| compound | symmetry | system | functional | remark | result |
|---|---|---|---|---|---|
| bare monoclinic HfO2(-111) | - | surface O atom (bonded to W of the adsorbate; 2.7 Å above the adsorbate-free surface's top heavy atom) beside the adsorbed product of the step WF5* → WF4* + F* (earlier: WF6 dissociates at its bond to F), coverage 0.76 per nm² | r²SCAN+rVV10 | the product may have lower forms | substrate–adsorbate bond distance d(O–W) 1.68 Å |
| a parallel bilayer of CaI2 in AbC AbC stacking | - | sites lettered from the bottom, anions in capitals | rev-vdW-DF2 | not checked against measurements | wavenumber of the rigid-layer shear mode 12.9 1/cm; layer-breathing mode (LBM) frequency for rigid layers 24.6 1/cm |
| Si0.5Ge0.5(100)-(2×1), with one H on each dimer atom, after adsorbing 2.4 HCl per nm² | - | 1.23 nm² cell | r²SCAN+rVV10 | a rebuilt layer, which a real surface needn't reach; from a provisional projection; one random arrangement of the alloy | mean ICOHP before surface modification of the Si–Ge and Si–Si backbonds that stay unbroken (surface Si that binds 1 of the added H atoms) -5.34 eV; mean ICOHP of the unbroken Si–Ge and Si–Si backbonds after surface modification (surface Si bound to 1 of the added H atoms) -5.44 eV |
| amorphous indium gallium zinc oxide with an atomic ratio of In:Ga:Zn = 1:3:2 | - | O atom (bonded to 1 In, 2 Ga and 1 Zn; to 1 In, 1 Ga and 1 Zn without the defect; 2.65 Å from the defect) at interstitial H (charge -1; as H on metal; nearest metals Zn at 1.7 Å, Zn at 1.7 Å, Ga at 2.6 Å, Ga at 3.0 Å and Zn at 3.6 Å) | r2SCAN | such values missed their lab check; a learned potential made the glass; usually not the lowest form at this charge | ¹⁷O QCC (C_Q) 2.42 MHz; asymmetry parameter of the nuclear quadrupole interaction 0.68 |
| reaction Ru(acac)3* → Ru(CH<sub>3</sub>C(O)CHC(CH<sub>2</sub>)O)(acac)2* + H* on Ru(0001) precovered with 5.7 CO per nm² | - | 1.59 nm² cell, acac: acetylacetonate | RPBE//rev-vdW-DF2 | the reactant is unbound in this method, so this means little | E<sub>a</sub> from the adsorbed reactant 0.39 eV |
| HfZrO4 | Pc | F on O's site next to interstitial H, on the O site with 1 Hf + 2 Zr neighbours at a mean 2.11 Å, net spin 1 μB at charge +1 and 0 μB at charge 0, in a metastable form at charge +1 | r2SCAN | one charge is never the lowest (negative U) | ΔQ (+1/0) 3.41 amu^½ Å; ΔR<sub>max</sub> between charge states +1 and 0 0.53 Å |
| Ir(111) clean surface | - | reaction WCl4* → WCl3* + Cl* (further dissociation; following WCl5 → WCl4* + Cl*; the grafted W is bonded to four Ir of the surface), 1.02 nm² surface cell | r²SCAN+rVV10 | - | ΔE<sub>ZPE</sub> of the reaction 0.00 eV |
| MgSiO<sub>3</sub> with an amorphous structure | - | reaction Si-O + HCl → Si-Cl + H-O of one molecule with one Si-O bond, attack at Si with 4 O nearest neighbors, breaking a typical 1.6 Å bond to O, which has 1 Si and 2 Mg neighbors and bond angles of 103° and 137° with that bond | r²SCAN+rVV10 | this method missed its lab check on reaction energies; a learned potential made the glass; other bonds change too; the search is unsure in glasses with a metal; the molecule splits at another bond first; counted from a lower form of the glass | reaction energy relative to the gas-phase molecule and the pristine glass (negative = exothermic) 0.33 eV |
| Cl-terminated Ge(111) (one Cl per top Ge atom) with 6.4 Cl per nm² additionally adsorbed | - | reaction Cl(g) → Cl(surface), 1.25 nm² surface cell | RPBE//r²SCAN+rVV10 | r2SCAN+rVV10 missed its lab check on metals; a rebuilt layer, which a real surface needn't reach | average reaction energy from zero to this coverage -2.22 eV |
| β-Ga2O3 | C2/m | Cd on Ga's site, in its lowest form at each charge | HSE06 | not checked against measurements | E(0/-) - E<sub>VBM</sub> 0.92 eV; linear pressure coefficient of ε(0/-1) − E<sub>VBM</sub> 11 meV/GPa; pressure coefficient of the energy separation from the (0/-1) level up to the CBM 35 meV/GPa |
| α-cristobalite SiO2(101) with 4.9 Si-H per nm² | - | recoil ejection of Si from the surface, kick along the outward normal to the Si atom, which has 4 Si-O bonds to the surface and lies 2.36 Å below the highest atom, 1.63 nm² cell at 0 K, one trajectory after a recoil of 30.41 eV, the departing fragment being the kicked atoms with any ligands that hung on them, less any that have broken away | r²SCAN molecular dynamics | - | peak force opposing the fragment's departure 13.36 eV/Å; rise of the departing fragment at the greatest force 0.54 Å |
| GaN(0001), with NH2 on three in four of the top Ga atoms and NH3 on the rest, after adsorbing 5.7 HF per nm² | - | 1.05 nm² cell | r²SCAN+rVV10 | the polar slab has an unscreened field | Bader charge before modification (mean), lifted surface N bonded to 1 added H -1.31 e; mean Bader charge after the modification, lifted surface N bonded to 1 H of the added atoms -1.12 e |